Computed values

| Formula | Space group | Case | Theory | Debye temperature derived from elastic moduli [K] | experiment |
|---|---|---|---|---|---|
| WIr2Al | P4/mmm | - | r2SCAN meta-GGA | 438.9 | - |
| WIrGe2 | Fm-3m | - | r2SCAN meta-GGA | 276.4 | - |
| K4Cl3F | Pm-3m | - | GGA-PBE | 242.9 | - |
| ordered Mg0.5Cd0.5O | P4/mmm | - | DFT-LDA | 512.8 | - |
| ZrNbC2 | Pmmn | 2/2 superlattice | GGA-PBEsol | 749.6 | - |
| Al2BP3 | P3m1 | - | GGA-PBEsol | 598.4 | - |
| KTaO3 | Pm-3m | - | LAK | 616.9 | Debye temperature 594 K (cubic perovskite, from elastic constants, low-temperature limit) |
| HfNbCN | P3m1 | - | GGA-PBEsol | 572.4 | - |
| Ir2RhPt | I4/mmm | - | r2SCAN meta-GGA | 401.4 | - |
| TiTaCN | P4/mmm | - | GGA-PBEsol | 676.6 | - |
| hcp elemental lithium | P63/mmc | - | GGA-PBEsol | 353.4 | Debye temperature 355 K (hcp, calorimetric) |
| NiAs-type PtSn | P63/mmc | - | GGA-PBEsol | 236.1 | - |
| ordered KI0.75Cl0.25 | Pm-3m | - | PET-OMAD-S (machine-learned potential) | 143.1 | - |
| PdPtGe | I-4m2 | - | GGA-PBEsol | 249.1 | - |
| hcp elemental magnesium | P63/mmc | - | GGA-PBEsol | 392.7 | Debye temperature 400 K (low-temperature value) |
| K3AgCl4 | Pm-3m | - | PET-OMAD-S (machine-learned potential) | 220.8 | - |